## Ca2PdH4 [I4/mmm]
PET-OMAD-S (machine-learned potential) results
minimum optical phonon frequency ω_min at the Γ point (imaginary modes negative): 110.2 cm-1

## Nb2Te3 [P21/m]
PBEsol results
minimum optical phonon frequency ω_min at the Γ point (imaginary modes negative): 67.84 cm-1

## BaSr2Ca3 [P4/mmm]
PBEsol results
minimum optical phonon frequency ω_min at the Γ point (imaginary modes negative): 52.99 cm-1

## PtCu2Al [F-43m]
MACE-MPA-0 (machine-learned potential) results
minimum optical phonon frequency ω_min at the Γ point (imaginary modes negative): 113.1 cm-1